compound & symmetry & case & method & result \\
\hline
YZrN & R3m & no spin & rev-vdW-DF2 & ρ$_{calc}$ 5.93 g cm⁻³; density of states at the Fermi level 0.549 per eV per atom \\
YAlF$_6$ & Fm-3m & - & DFT (r2SCAN) & ρ$_{calc}$ 3.04 g cm⁻³; E$_{hull}$ (compound itself excluded from the hull) 43 meV per atom; cohesive energy (E$_{coh}$) 5.76 eV per atom \\
Li4BaAs2 & R-3m & - & DFT (r2SCAN) & ρ$_{calc}$ 3.61 g cm⁻³; E$_{hull}$ (compound itself excluded from the hull) -13 meV per atom; cohesive energy (E$_{coh}$) 3.00 eV per atom \\
K$_2$CoI$_4$ & P2$_1$/m & - & DFT (r2SCAN) & ρ$_{calc}$ 3.68 g cm⁻³; E$_{hull}$ (compound itself excluded from the hull) -24 meV per atom; cohesive energy (E$_{coh}$) 2.75 eV per atom \\
MnPd$_3$N & Pm-3m & - & DFT (r2SCAN) & ρ$_{calc}$ 9.20 g cm⁻³; E$_{hull}$ (compound itself excluded from the hull) 317 meV per atom; cohesive energy (E$_{coh}$) 4.04 eV per atom; density of states at the Fermi level 0.53 per eV per atom \\
ZrTa$_7$WS & P4/nmm & no spin & DFT-PBE & ρ$_{calc}$ 14.28 g cm⁻³; cohesive energy (E$_{coh}$) 7.72 eV per atom; density of states at the Fermi level 1.05 per eV per atom \\
CsCaZrF$_7$ & Cmcm & - & DFT (r2SCAN) & ρ$_{calc}$ 3.89 g cm⁻³; E$_{hull}$ (compound itself excluded from the hull) -4 meV per atom; cohesive energy (E$_{coh}$) 5.43 eV per atom \\
EuB$_2$O$_3$F$_2$ & P31m & - & DFT (r2SCAN) & ρ$_{calc}$ 5.46 g cm⁻³; E$_{hull}$ (compound itself excluded from the hull) 36 meV per atom; cohesive energy (E$_{coh}$) 6.20 eV per atom \\
K$_2$IrH$_5$ & Fmm2 & - & DFT (r2SCAN) & ρ$_{calc}$ 3.35 g cm⁻³; cohesive energy (E$_{coh}$) 2.84 eV per atom \\
Hf$_2$Fe$_3$P & P6$_3$/mmc & - & DFT (r2SCAN) & ρ$_{calc}$ 11.13 g cm⁻³; E$_{hull}$ (compound itself excluded from the hull) 85 meV per atom; cohesive energy (E$_{coh}$) 5.54 eV per atom; density of states at the Fermi level 0.36 per eV per atom \\
SrMnIrO6 & P312 & - & r2SCAN+U & ρ$_{calc}$ 5.97 g cm⁻³ \\
NdPb₄Sb₄ & P3̄m1 & - & r2SCAN+rVV10 & ρ$_{calc}$ 8.20 g cm⁻³; density of states at the Fermi level 0.332 per eV per atom \\
K2NaBP2 & C2/m & - & DFT (r2SCAN) & ρ$_{calc}$ 1.78 g cm⁻³; E$_{hull}$ (compound itself excluded from the hull) -14 meV per atom; cohesive energy (E$_{coh}$) 3.16 eV per atom \\
BaPdS$_2$ & Cmcm & - & DFT (r2SCAN) & ρ$_{calc}$ 4.94 g cm⁻³; E$_{hull}$ (compound itself excluded from the hull) 5 meV per atom; cohesive energy (E$_{coh}$) 4.45 eV per atom \\
Sr8Ni & P-6m2 & - & DFT (r2SCAN) & ρ$_{calc}$ 2.80 g cm⁻³; cohesive energy (E$_{coh}$) 2.09 eV per atom; density of states at the Fermi level 0.82 per eV per atom \\
Co4Fe3Cr5S16 & P2 & - & DFT (r2SCAN) & ρ$_{calc}$ 4.03 g cm⁻³; E$_{hull}$ (compound itself excluded from the hull) 35 meV per atom; cohesive energy (E$_{coh}$) 4.24 eV per atom; density of states at the Fermi level 0.07 per eV per atom \\